{"formula": "SnHfMoS6", "sg": "P3m1", "case": "at 4 GPa", "xc": "optB86b-vdW", "electronic DOS in a window of about ±0.2 eV centered on the Fermi energy [states/eV per atom]": 0.208}
{"formula": "Pb2Ni2LaCa", "sg": "P-3m1", "xc": "HSE06", "electronic DOS in a window of about ±0.2 eV centered on the Fermi energy [states/eV per atom]": 0.546}
{"formula": "Zr2SiC", "sg": "P63/mmc", "xc": "v2-sregTM", "electronic DOS in a window of about ±0.2 eV centered on the Fermi energy [states/eV per atom]": 0.368}
{"formula": "Al4Pd2Mn", "sg": "R-3m", "xc": "HISS", "electronic DOS in a window of about ±0.2 eV centered on the Fermi energy [states/eV per atom]": 0.189, "spin polarization near the Fermi level [%]": 30.33, "largest local magnetic moment (spin contribution) [μ_B]": 4.069}
{"formula": "Ge6O", "sg": "P-31m", "xc": "LDA", "remark": "doubtful", "electronic DOS in a window of about ±0.2 eV centered on the Fermi energy [states/eV per atom]": 0.450}
{"formula": "rock-salt tantalum(IV) carbide", "sg": "Fm-3m", "case": "under uniaxial strain of +1.6% in the [110] direction", "xc": "LDA", "electronic DOS in a window of about ±0.2 eV centered on the Fermi energy [states/eV per atom]": 0.317, "⟨v_F⟩ [10⁵ m/s]": 9.399}
{"formula": "SnMgB4", "sg": "P6/mmm", "xc": "r2SCAN+D3(BJ)", "electronic DOS in a window of about ±0.2 eV centered on the Fermi energy [states/eV per atom]": 0.275}
{"formula": "RhZnTe", "sg": "F-43m", "case": "(110) biaxial strain, ε = -1.2%", "xc": "vdW-DF2", "electronic DOS in a window of about ±0.2 eV centered on the Fermi energy [states/eV per atom]": 0.610, "⟨v_F⟩ [10⁵ m/s]": 5.077, "E_strained − E_unstrained [meV/atom]": 1.232, "half-trace of the in-plane stress tensor (compression negative) [GPa]": -0.699}
{"formula": "Zn2GaGe", "sg": "Pmma", "xc": "HSE06", "electronic DOS in a window of about ±0.2 eV centered on the Fermi energy [states/eV per atom]": 0.314}
{"formula": "Pt2YGe2", "sg": "P4/nmm", "xc": "rev-vdW-DF2", "remark": "doubtful: it relaxed to a cell whose proportions differ from the given one's by over 8%", "electronic DOS in a window of about ±0.2 eV centered on the Fermi energy [states/eV per atom]": 0.566}
{"formula": "FePt2Ni", "sg": "Pmmm", "xc": "rVV10", "electronic DOS in a window of about ±0.2 eV centered on the Fermi energy [states/eV per atom]": 1.124, "⟨v_F⟩ [10⁵ m/s]": 2.951, "spin polarization near the Fermi level [%]": -43.90, "largest local magnetic moment (spin contribution) [μ_B]": 3.046, "magnetocrystalline anisotropy energy (positive for an easy axis) [meV/atom]": -0.413, "uniaxial magnetocrystalline anisotropy constant K_u (positive for easy axis) [MJ/m³]": -4.713}
{"formula": "Zr2LaCd3", "sg": "P4/mmm", "case": "cell parameters taken from Mg3LaZr2", "xc": "PBEsol", "electronic DOS in a window of about ±0.2 eV centered on the Fermi energy [states/eV per atom]": 1.022}
{"formula": "ordered Ta0.3Nb0.7", "sg": "C2/m", "case": "(010) biaxial strain, ε = +0.5%", "xc": "HSE06", "electronic DOS in a window of about ±0.2 eV centered on the Fermi energy [states/eV per atom]": 1.163}
{"formula": "CuO2F", "sg": "C2221", "case": "-2% biaxial strain in the (001) plane", "xc": "HLE17", "electronic DOS in a window of about ±0.2 eV centered on the Fermi energy [states/eV per atom]": 0.190}
{"formula": "Np2KTe6", "sg": "Immm", "case": "under biaxial strain of +3% in the (001) plane, other dimensions fixed", "xc": "r²SCAN", "electronic DOS in a window of about ±0.2 eV centered on the Fermi energy [states/eV per atom]": 0.503, "spin polarization near the Fermi level [%]": 99.92, "largest local magnetic moment (spin contribution) [μ_B]": 3.614, "E_strained − E_unstrained [meV/atom]": 12.63, "half-trace of the in-plane stress tensor (compression negative) [GPa]": 1.789}
{"formula": "Sb2InSn", "sg": "P4/mmm", "case": "-1% biaxial strain in the (001) plane", "xc": "optB88-vdW", "remark": "doubtful: the k-mesh, or the interpolation on it, may be too coarse", "electronic DOS in a window of about ±0.2 eV centered on the Fermi energy [states/eV per atom]": 0.603, "⟨v_F⟩ [10⁵ m/s]": 7.658}